Task: estimate the PBEsol result for the (100) surface of Nb2Mo3 [C2/m] (19.6 Å film).
Answer: mean density of states in a window of roughly ±0.2 eV centred on EF 0.644 states/eV per atom

Q: What does PBE give for a Mn atom occupying a Cu lattice site (Mn_{Cu}) in orthorhombic silver copper sulfide (AgCuS) [#63] (doped at 1 in 8, biaxially strained by +1.5% in the (001) plane)?
A: The substitution energy is 0.3 eV.

Task: estimate the PBE result for trigonal B₆AsP₂Sb₃ [#157].
Answer: volumetric mass density 5.112 g/cc, mean distance to the closest neighbouring atom 2.064 angstrom, a 6.054 angstrom, unit-cell parameter c 5.804 angstrom, average bond length from P to its 4 closest atoms 2.041 angstrom and average bond length from As to its 4 closest atoms 2.179 angstrom

Task: estimate the LDA result for neutral O at an interstitial site (Oᵢ) in trigonal ordered Hf₀.₅Zr₀.₅S₂ [#164] ((0001)-oriented, in-plane biaxial strain of +1.5%, supercell size 24 atoms).
Answer: calculated largest gap near EF 0.731 eV and calculated ε(lowest unoccupied) − ε(highest occupied) 0.731 eV

Q: What does PBE give for a neutral O interstitial in ZrTaC2 [P4/mmm] (under -1.6% of biaxial strain in the (001) plane, 32-atom cell)?
A: The largest atomic shift in the host crystal is 0.356 angstrom.

Task: estimate the AM05 result for the (110) face of tetragonal sodium carbide (NaC) [#142] (slab thickness = 9.5 Å) (remark: doubtful: it includes the strain energy of another functional's geometry).
Answer: E_surf 0.5 J m⁻²

Task: estimate the r2SCAN result for the tetragonal WNi(110) surface [#123] (slab thickness = 5.6 Å).
Answer: WF 4.3 eV

Q: What does TPSS give for neutral Si on the Ge site (Si_{Ge}) in tetragonal Si₃CGe₂ [#119] (supercell size: 30 atoms)?
A: The mean density of states in a window of roughly ±0.4 eV centred on EF is 0.066 states/eV per atom.

As measured, ZnO (P63mc) has a work function of 4.6 eV.
Task: estimate the PBE result for the rock-salt zinc oxide(110) surface [#225] (slab thickness = 9.2 Å).
Answer: WF 5.2 eV

Task: estimate the r2SCAN result for the (11-20) surface of θ-TaN [P-6m2] (8.8 Å film).
Answer: mean density of states in a window of roughly ±0.2 eV centred on EF 0.483 states/eV per atom

Task: estimate the PBEsol result for orthorhombic Fe₄Sr₂P₃Br₃ [#38].
Answer: net magnetization 0.8 μ_B/atom

Task: estimate the PBEsol result for the orthorhombic NbVSe₄(100) surface [#65] (slab thickness = 13.0 Å).
Answer: mean density of states in a window of roughly ±0.2 eV centred on EF 0.737 states/eV per atom, spin polarization ratio near the Fermi energy 7.77 % and largest local spin magnetic moment μ_spin 0.786 Bohr magnetons

Task: estimate the PBE+D3(BJ) result for a sheet of rhombohedral AlGaO₃ [#160] (2 monolayers).
Answer: cleaving energy 1.0 J m⁻²

Q: What does PET-OMAD-S (machine-learned potential) give for the (0001) face of trigonal tin dioxide (SnO₂) [#152] (slab thickness = 6.3 Å)?
A: The E_surf is 0.8 J m⁻².

Q: What does PBEsol give for BaCu2PAs [I4mm]?
A: The a is 4.088 angstrom, the unit-cell parameter c is 11.56 angstrom, the volumetric mass density is 6.369 g/cc, the mean distance to the closest neighbouring atom is 2.556 angstrom and the shortest interatomic contact is 2.336 angstrom.

Experimentally, CaB6 (Pm-3m) has a formation enthalpy of -28.6 kcal/mol (298 K).
Q: What does MS2 give for CaB6 [Pm-3m] (remark: doubtful: it includes the strain energy of another functional's geometry)?
A: The enthalpy of formation is -0.4 eV atom⁻¹.

Task: estimate the PBEsol result for La3ZnO4 [P-43m].
Answer: enthalpy of formation -2.4 eV atom⁻¹

Task: estimate the vdW-DF-cx result for a F atom occupying an O lattice site (F_{O}) (next to 1 Nb and 2 V) in orthorhombic NbVO₄ [#44] (x_F = 6.25%) (remark: doubtful: the average over energy may be far from the value at the Fermi level itself, and can even change the other way).
Answer: mean density of states in a window of roughly ±0.4 eV centred on EF 0.312 states/eV per atom and spin polarization ratio near the Fermi energy 55.94 %

Task: estimate the PBEsol result for a (110) film of NiAg (about 8 Å thick, with Au for the outermost Ag).
Answer: WF 5.3 eV

Q: What does PBEsol give for orthorhombic CoFe₂ [#69]?
A: The a is 2.791 angstrom, the length of lattice vector b is 3.970 angstrom, the unit-cell parameter c is 11.88 angstrom, the volumetric mass density is 8.608 g/cc, the mean distance to the closest neighbouring atom is 2.416 angstrom and the shortest interatomic contact is 2.416 angstrom.

Q: What does r2SCAN give for CuSn4 [Ccce]?
A: The V/N is 24 Å³ per atom.

Q: What does HSE06@PBE give for InGaAlP3 [Imm2]?
A: The calculated Eg^dir is 2.280 eV.

Q: What does WC give for the neutral Ni vacancy (V_{Ni}) (site 2 of 2) in orthorhombic Ni₃CoSi₈ [#65] (supercell size: 24 atoms)?
A: The mean density of states in a window of roughly ±0.4 eV centred on EF is 0.270 states/eV per atom.

Task: estimate the PBE result for a Li atom occupying a Mg lattice site (Li_{Mg}) in orthorhombic MgCaF₄ [#65] (1 in every 4 substituted).
Answer: total magnetic moment per cell 1 Bohr magnetons and largest local spin magnetic moment μ_spin 0.198 Bohr magnetons